First-principles data

4H-SiC (P63mc), interstitial Ir, in its lowest form at each charge / HSE (remark: not checked against measurements) / relaxation volume in charge state 0: 20.9 Å³ / slope of the defect formation energy versus biaxial strain in the (001) plane (tensile positive) for charge state 0: -600 meV/% / strain derivative of the defect formation energy for uniaxial stress along [100] (tensile strain positive), charge state 0, minimum over defect orientations: -271 meV/% / rate of change of the formation energy with uniaxial-stress tensile strain along [100], q = 0, highest value over orientations: -187 meV/%